Sc3RuCo2Sn3 in P-62m, (10-10) surface, 19.2 Å film by HSE06 (remark: doubtful: it includes the strain energy of another functional's geometry) => surface energy per unit area 1.28 J/m2
pyrochlore Ta2Ca2O7, copper dopant on a tantalum site, 1 of 8 replaced by r²SCAN => a 10.37 angstrom, mean distance between the dopant and its 6 nearest neighbours 1.926 angstrom, relative change in mean atomic volume -1.862 %
CoIr3Ru, film, in (001) orientation,, around 10 Å in thickness, indices relative to the ordered structure's axes, outermost Ir exchanged for Ni by r²SCAN => total magnetic moment per atom 0.71 μB/atom
In2CdCu2Se5 in Cm, monoclinic by HSE06 => m_e* 0.08 m_e
half-Heusler RuHfSb, neutral vacancy on the hafnium sublattice, 24 atoms/cell by HSE06 => density of states within about 0.4 eV of the Fermi energy 0.665 states/eV per atom
RhCo2Ni3Al6 in Amm2 by HSE06 => density of states within about 0.4 eV of the Fermi energy 0.267 states/eV per atom
K2AgAuS2 in Amm2 by PBEsol => G_VRH 19.46 GPa, VRH-averaged elastic modulus E 47.68 GPa, Poisson's ratio (Hill) 0.225, polycrystalline P-wave velocity 3.294 km/s, speed of sound (shear waves, polycrystal) 1.962 km/s, θ_D^el 222.7 K
Y2Pt5Si2 in P4/mmm, neutral Y vacancy (12-fold site), 36-atom cell by PBEsol => density of states within about 0.4 eV of the Fermi energy 0.411 states/eV per atom
Sb2AsS2 in C2/m, monoclinic, aluminum dopant on a sulfur site (3-fold site), doped with 5% aluminum by rVV10 => a 11.10 angstrom, b 4.060 angstrom, lattice parameter c 12.72 angstrom, mean distance between the dopant and its 3 nearest neighbours 2.777 angstrom, relative change in mean atomic volume 0.558 %
Ga4InPSb4 in R3m, rhombohedral, neutral native gallium interstitial, pure-element reservoirs, 30-atom supercell by PBEsol (remark: doubtful: it relaxed to a cell whose proportions differ from the given one's by over 8%) => E_form 1.30 eV
BiBO3 in P21/c, (100) surface, 12.4 Å film by MACE-MPA-0+D3(BJ) (machine-learned potential) => surface energy per unit area 0.47 J/m2
Ti2WMoS8 in Pmm2, neutral S vacancy (next to 2 Ti and 1 W), 24-atom cell by GFN1-xTB (tight binding) (remark: doubtful: it relaxed to a cell whose proportions differ from the given one's by over 8%) => density of states within about 0.4 eV of the Fermi energy 0.736 states/eV per atom
Hg5BeTe6 in Cm, monoclinic, silver dopant on a mercury site (site 1 of 3), 1 of 15 replaced by PBEsol => energy of substitution 0.49 eV
Mg2Cd3S5 in I-4m2, (100) surface, 6.1 Å film by WC => calculated band gap E_g 2.15 eV
Ga3P2As in Cc, (010) surface, 5.8 Å film by HSE06 => average nearest-neighbour interatomic distance 2.361 angstrom, distance between the top and bottom atomic planes of the slab 4.473 angstrom, shortest nearest-neighbor distance 2.324 angstrom
HfSTe, Br substituting for S in a sheet, 25% Br by PBEsol (remark: doubtful) => vacuum work function 4.50 eV
Y4Ge2N in I4/mmm, tetragonal, tin dopant on a germanium site, 1 of 10 replaced by r²SCAN+SOC (remark: doubtful: it includes the strain energy of another functional's geometry) => energy of substitution 0.13 eV
Sc2ZrNiCu2Al3 in Amm2, neutral C interstitial, 36-atom cell by HSE06 => density of states within about 0.4 eV of the Fermi energy 0.438 states/eV per atom
K3BP2 in C2/c, neutral Ar interstitial, 24-atom cell, from the pure elements by SOGGA (remark: doubtful: it includes the strain energy of another functional's geometry) => E_form 0.87 eV
Mo2TaCN2(11-20) slab in P-6m2, hexagonal, 7.2 Å thick by optB88-vdW (remark: doubtful: it includes the strain energy of another functional's geometry) => surface energy per unit area 3.10 J/m2
Ta2SrO6 in Pnma, orthorhombic, rhenium dopant on a tantalum site, 1 of 8 replaced by HSE06 (remark: doubtful: differences from other cells or methods may come from unequal k-meshes, smearings or other settings) => largest on-site spin moment 1.065 μ_B
Zn6Au6Ca in P6/mmm, hexagonal, neutral vacancy on the zinc sublattice, pure-element reservoirs, 39-atom supercell by PBEsol => E_form 0.95 eV
Al2Y6C(111) slab in Fm-3m, cubic, 5.5 Å thick by PET-OMat-S (machine-learned potential) => surface energy per unit area 0.80 J/m2
B19 WIr in Pmma, (110) surface, 10.5 Å film by HSE06 => vacuum work function 4.55 eV